DFT results

Calculations on the amorphous phase of Ni36Al24O40 (MQ model, initial moments aligned, static atoms) with LDA + Kubo-Greenwood on PBEsol geometries (remark: the same calculation in PBEsol missed its lab check on glasses; the cells have too few levels near the Fermi level for a sure extrapolation; the true value may be far higher, owing to localization; its elements have begun to separate, so it may depend on the cell's size; one sample has a void; a learned potential made the glass) yield a residual resistivity of one spin channel alone (spin parallel to the starting moments) of 2700 μΩ cm and a residual resistivity of one spin channel alone (spin antiparallel to the starting moments) of 880 μΩ cm.
Calculations on the amorphous phase of Co65W35 (MQ model, initial moments aligned, static atoms) with r2SCAN + Kubo-Greenwood on PBEsol geometries (remark: the same calculation in PBEsol missed its lab check on glasses; not fully relaxed; this functional tends to overestimate metals' moments; a learned potential made the glass) yield a residual resistivity of one spin channel alone (spin parallel to the starting moments) of 280 μΩ cm and a residual resistivity of one spin channel alone (spin antiparallel to the starting moments) of 310 μΩ cm.
With r2SCAN + Kubo-Greenwood on PBEsol geometries, we obtain for antisite disorder in RuAl (Pm-3m) (long-range order parameter 0.51, where 1 is ordered and 0 random, begun with parallel moments, atoms at rest, averaged over directions) (remark: not checked against measurements; some moments ended antiparallel, which may not be the lowest order; this functional tends to overestimate metals' moments; relaxed without spin) a residual resistivity of one spin channel alone (spin parallel to the starting moments) of 490 μΩ cm and a residual resistivity of one spin channel alone (spin antiparallel to the starting moments) of 510 μΩ cm.